DFT results

PbCdSnTeSe2 [Cm, no. 8] was studied in PBE (remark: doubtful: it includes the strain energy of another functional's geometry), where its excess enthalpy over a mechanical mixture of Cm PbCdSnTe3 and Cm PbCdSnSe3 equals 9.282 meV/atom.
PbCdSnTe2Se [Cm, no. 8] was studied in PBEsol, where its excess enthalpy over a mechanical mixture of Cm PbCdSnTe3 and Cm PbCdSnSe3 equals 14.39 meV/atom.